Computed values

Compound & Space group & Case & Theory & Result \\
\hline
Y2AlSi2 & Immm & biaxial ε∥ = -1%, (001) plane & HISS & theoretical E_gap 0.00 eV \\
BaCN2 (barium cyanamide) & R-3m & biaxial ε∥ = +0.5%, (0001) plane & SCAN+rVV10 & theoretical smallest valence-to-conduction band gap at the same k-point 4.025 eV \\
WRu3Al2 & P4/mmm & biaxial ε∥ = -2%, (100) plane & HSE & theoretical E_gap 0.00 eV \\
LaLuO3 & P-6m2 & - & r2SCAN+D3(BJ) & E_f -3.50 eV atom⁻¹ \\